Calculated properties

cadmium zinc tin oxide (CdZnSn2O6) (R3, rhombohedral), -1% biaxial strain in the (0001) plane by PBE -> lattice strain perpendicular to the (0001) planes 0.927 %
CaAl2Si2 (P-3m1), +1% biaxial strain in the (0001) plane by PBE -> lattice strain perpendicular to the (0001) planes -0.601 %
Ni3Fe (R-3m), +2% biaxial strain in the (0001) plane by PBEsol -> lattice strain perpendicular to the (0001) planes -1.099 %
delta′-NbN (P63/mmc), -0.5% biaxial strain in the (0001) plane by PBEsol -> lattice strain perpendicular to the (0001) planes 0.277 %
Si3CGe2 (P3m1), +0.75% biaxial strain in the (0001) plane by PBEsol -> lattice strain perpendicular to the (0001) planes -0.294 %
aluminum nitride (AlN), -0.5% biaxial strain in the (0001) plane by PBE -> lattice strain perpendicular to the (0001) planes 0.271 %
InGaNAs (R3m, rhombohedral), -1% biaxial strain in the (0001) plane by PBE -> lattice strain perpendicular to the (0001) planes 0.553 %
ordered CdSe0.25Te0.75 (P3m1, trigonal), -2% biaxial strain in the (0001) plane by r2SCAN -> lattice strain perpendicular to the (0001) planes 1.661 %
ordered In0.5Ga0.5Se (R3m, rhombohedral), +1% biaxial strain in the (0001) plane by PBE+D3(BJ) -> lattice strain perpendicular to the (0001) planes -0.693 %
Y-Fe compound YFe5 (P6/mmm, hexagonal), -1% biaxial strain in the (0001) plane by PBEsol -> lattice strain perpendicular to the (0001) planes 0.632 %
AlBN2 (P3m1, trigonal), -3.6% biaxial strain in the (0001) plane by PBEsol -> lattice strain perpendicular to the (0001) planes 1.244 %
HgO (P3221), -0.75% biaxial strain in the (0001) plane by PBE+D3(BJ) -> lattice strain perpendicular to the (0001) planes 0.548 %
W-Mo compound WMo2 (P-3m1, trigonal), -1% biaxial strain in the (0001) plane by r2SCAN -> lattice strain perpendicular to the (0001) planes 0.935 %
wurtzite BeTe (P63mc), -3.6% biaxial strain in the (0001) plane by PBE -> lattice strain perpendicular to the (0001) planes 1.201 %
gallium aluminum nitride (Ga2AlN3) (P3m1, trigonal), -1.5% biaxial strain in the (0001) plane by PBEsol -> lattice strain perpendicular to the (0001) planes 0.759 %
ordered Mg0.25Zn0.75O (P3m1, trigonal), -1% biaxial strain in the (0001) plane by PBEsol -> lattice strain perpendicular to the (0001) planes 1.034 %